Simulation summary

| Crystal | Symmetry | Theory | Result |
|---|---|---|---|
| LiInF4 | Cmmm, no. 65 | r²SCAN | formation energy per atom -2.93 eV/atom |
| Ag2GaBSe2S2 | C2, no. 5 | mBEEF | formation energy per atom -0.36 eV/atom |
| TlCdRhBr6 | P312, no. 149 | PBEsol | computed direct band gap 1.420 eV |
| Ti5CN4 | P-6m2, no. 187 | LDA | magnetization M 0.00 μ_B/atom |